{"formula": "tetragonal CdIn2GeAs4", "sg": "No. 121", "case": "V_Cd, growth conditions giving the lowest defect formation energy", "xc": "r2SCAN+rVV10 with HSE06 band edges", "remark": "further charges may be stable", "formation energy with Fermi level in mid gap [eV]": 1.96}
{"formula": "NiSi", "sg": "Pmmn", "case": "dilute Sb solute", "xc": "DFT (r2SCAN)", "remark": "it replaces Si", "heat of solution at saturation [eV]": 2.21, "change of volume [Å³ per solute atom]": 11.1}
{"formula": "(100)-oriented triclinic C11H18CdO10 surface", "sg": "No. 2", "case": "terminated by O (out of H2O), with H (out of CH2), H (out of HO), CO2 (out of CHO2), H (out of CHO2), O (out of HO), CH (out of CH2), 2 H (out of H2O) and 2 C beneath", "xc": "r2SCAN+rVV10", "outer atoms move out from slab middle (O) [Å]": -1.40}
{"formula": "(010)-oriented orthorhombic Ag2ZnSnTe2S2 surface", "sg": "No. 42", "case": "ZnSnS2-terminated, with Te beneath", "xc": "r2SCAN+rVV10", "work function [eV]": 5.49}
{"formula": "monoclinic Zn2GeSiN4", "sg": "No. 4", "case": "Co_Zn, at (0.08, 0, 0.37), Wyckoff 2a", "xc": "r2SCAN with HSE06 band edges", "transition level above valence band (+1/0) [eV]": 1.17, "transition level below conduction band (+1/0) [eV]": 2.99, "transition level above valence band (0/-1) [eV]": 4.03, "transition level below conduction band (0/-1) [eV]": 0.13}
{"formula": "Sr2VN3", "sg": "C2/c", "case": "O on N's site, site 8f at 0.22 0.34 0.37", "xc": "r2SCAN with HSE06 band edges", "remark": "further charges may be stable", "unpaired electrons (charge +1)": 0.00, "unpaired electrons (charge 0)": 1}
{"formula": "Ag2ScInO4", "sg": "P-3m1", "xc": "r2SCAN with HSE06 band edges", "p type limit above valence band [eV]": -0.42, "n type limit below conduction band [eV]": -0.29}
{"formula": "orthorhombic ZrCoSi (zirconium cobalt silicide)", "sg": "No. 62", "case": "(100) facet, terminated by 2 Zr, with Co beneath and, on the other side, Co-terminated, with Si beneath", "xc": "DFT (r2SCAN)", "mean surface energy [J/m²]": 2.42, "mean tensile surface stress averaged over directions [N/m]": 2.1}
{"formula": "monoclinic YBS3O12", "sg": "No. 15", "case": "O_i", "xc": "hybrid DFT (HSE06)", "transition level above valence band (+1/0) [eV]": 1.51, "transition level below conduction band (+1/0) [eV]": 6.06, "transition level above valence band (0/-1) [eV]": 3.79, "transition level below conduction band (0/-1) [eV]": 3.77, "transition level above valence band (-1/-2) [eV]": 3.93, "transition level below conduction band (-1/-2) [eV]": 3.63}
{"formula": "α-calcium pentafluoroaluminate", "case": "Mg_Al", "xc": "r2SCAN with HSE06 band edges", "remark": "further charges may be stable", "transition level above valence band (0/-1) [eV]": 3.28, "transition level below conduction band (0/-1) [eV]": 6.35}
{"formula": "rhombohedral PdZnF₆", "sg": "R3̄", "case": "Tb-on-Pd substitution", "xc": "r2SCAN with HSE06 band edges", "remark": "further charges may be stable", "unpaired electrons outside 4f shells (charge 0)": 1, "unpaired electrons outside 4f shells (charge -1)": 0.00}
{"formula": "rhombohedral InGaO3 (indium gallium oxide)", "sg": "No. 148", "case": "Ga_In", "xc": "r2SCAN with HSE06 band edges", "transition level above valence band (+1/0) [eV]": 0.79, "transition level below conduction band (+1/0) [eV]": 2.62}
{"formula": "garnet Y3Al5O12", "case": "C diffusing interstitially, -2 charge state", "xc": "RPA+ on r2SCAN's orbitals", "remark": "this method missed its lab check", "migration barrier (in all three dimensions) [eV]": 1.41}
{"formula": "zinc-blende ZnSe", "sg": "F-43m", "case": "Mo on Zn's site", "xc": "r2SCAN with HSE06 band edges", "unpaired electrons (charge +2)": 2, "unpaired electrons (charge +1)": 3}
{"formula": "(101)-oriented D023 zirconium trialuminide surface", "sg": "No. 139", "case": "terminated by half a plane of Al, with Al, Al and Zr beneath", "xc": "DFT (r2SCAN)", "surface energy [J/m2]": 1.84}
{"formula": "(30-1)-oriented monoclinic Mg2Cd2TeSe3 surface", "sg": "No. 5", "case": "Mg2Cd2TeSe3-terminated, with Mg2Cd2TeSe3 beneath", "xc": "r2SCAN+rVV10", "outer atoms move out from slab middle (Cd) [Å]": -0.53, "outer atoms move out from slab middle (Se) [Å]": 0.12, "outer atoms move out from slab middle (Mg) [Å]": -0.47, "outer atoms move out from slab middle (Te) [Å]": 0.34}
{"formula": "tetragonal InAlSb2 (indium aluminum antimonide)", "sg": "No. 115", "case": "Sb_In", "xc": "r2SCAN+rVV10 with HSE06 band edges", "remark": "further charges may be stable", "zero phonon line (hole capture at charge 0) [eV]": 0.65, "relaxation energy (hole capture at charge 0) [eV]": 0.08, "emission peak if radiative (hole capture at charge 0) [eV]": 0.57, "emission width at 300 K (hole capture at charge 0) [eV]": 0.15}
{"formula": "ScFe6Ga6", "sg": "Immm", "case": "Fe and Ga on each other's sites, charge: 0", "xc": "DFT (r2SCAN)", "energy to exchange two nearby atoms [eV]": 0.87}
{"formula": "triclinic barium disulfate (BaS2O7)", "sg": "No. 2", "case": "(001) facet, terminated by half a plane of Ba, with 3 O beneath, from the bulk band edges", "xc": "hybrid DFT (HSE06)", "electron affinity [eV]": 0.45}
{"formula": "orthorhombic SrSn4Te5 (strontium tin telluride)", "sg": "No. 71", "case": "(011) facet, terminated by half a plane of Te, with Sn, Te, Sn, Te and Sr beneath, from the bulk band edges", "xc": "r2SCAN+rVV10", "electron affinity [eV]": 4.00}
{"formula": "tetragonal Ba3ZnON2", "sg": "No. 123", "case": "C_N", "xc": "r2SCAN with HSE06 band edges", "transition level above valence band (+1/0) [eV]": 0.57, "transition level below conduction band (+1/0) [eV]": 0.73, "transition level above valence band (0/-1) [eV]": 0.82, "transition level below conduction band (0/-1) [eV]": 0.47}
{"formula": "Y4Ge3", "sg": "I-43d", "case": "(100) surface, ending in half a plane of Y over Ge", "xc": "DFT (r2SCAN)", "work function [eV]": 2.84}
{"formula": "(131)-oriented orthorhombic HfZr2NiRh2Al3 surface", "sg": "No. 38", "case": "terminated by 2 Rh, with HfZr beneath", "xc": "DFT (r2SCAN)", "work function [eV]": 4.20}
{"formula": "(011)-oriented orthorhombic La3SiN4F surface", "sg": "No. 62", "case": "F-terminated, with La beneath, from the bulk band edges", "xc": "hybrid DFT (HSE06)", "ionization energy [eV]": 3.09}